First-principles data

Q: What does r²SCAN-L give for Sc2Pb in P63/mmc?
A: The volume is 23.4 Å³ per atom.

Task: estimate the HISS+SOC result for In2GaAlAs4 in I-4, tetragonal.
Answer: volume 25.0 Å³ per atom

Task: estimate the r²SCAN result for CsCl-type cobalt monosilicide (under biaxial strain of -1.5% in the (001) plane).
Answer: volume 10.4 Å³ per atom

Q: What does MACE-MPA-0 (machine-learned potential) give for Mg2Hf3Cu in P4/mmm, tetragonal?
A: The volume is 20.3 Å³ per atom.

Q: What does r²SCAN give for Hf2ZnN in P63/mmc, hexagonal (under 3 GPa pressure)?
A: The volume is 15.2 Å³ per atom.

Task: estimate the r²SCAN result for NaPCO in R-3, rhombohedral.
Answer: volume 15.9 Å³ per atom

Q: What does HSE06 give for Cd3HgSTe3 in Pm, monoclinic (under 3 GPa pressure)?
A: The volume is 30.8 Å³ per atom.

Q: What does r²SCAN+SOC give for CsSnTeS2 in P1?
A: The volume is 37.2 Å³ per atom.